| Compound | Space group | Case | Theory | Remark | Result |
|---|---|---|---|---|---|
| IrTiO₄ | P4̄2₁m, #113 | neutral missing titanium atom, vs. pure elements, 24 atoms/cell | vdW-DF-cx | doubtful: it includes the strain energy of another functional's geometry | E_form 10.20 eV |
| HgCd₄ZnS₆ | Pm, #6 | - | rev-vdW-DF2 | - | ΔE_f -0.68 eV per atom |
| C49-titanium disilicide (001) surface | - | 8.9 Å thick film | PET-OMAD-S (machine-learned potential) | - | γ_surf 1.85 J m-2 |
| TaNb2Al9 | Immm | neutral H interstitial, 36-atom cell | TPSS | doubtful: the average over energy may be far from the value at the Fermi level itself, and can even change the other way | mean density of states in a window of roughly ±0.4 eV centred on E_F 0.177 states/eV per atom |